compound, system, method, remark, ¹³C hyperfine tensor eigenvalue with the smallest absolute value [MHz], intermediate-magnitude principal value of the ¹³C hyperfine tensor [MHz], principal ¹³C hyperfine coupling constant of largest magnitude [MHz], core spin-polarisation contribution to the ¹³C Fermi contact term [MHz]
cubic diamond (C), "As-C pair (As_C–C_i), charge +2, spin 1/2, about Cs symmetry, nucleus: C with 3 C at 1.40 to 1.49 Å and 1 As at 1.82 Å, 2.15 Å from the atom with the most spin", HSE06, -, 65.6, 68.5, 100, -11.2
3C-SiC, "native Si interstitial, 3C polytype, charge +3, spin 1/2, about C3v symmetry, nucleus: C with 5 Si at 1.82 to 2.02 Å, 1.82 Å from the atom with the most spin", HSE06, the cell is far too small for this state, 63.5, 63.5, 64.0, 1.94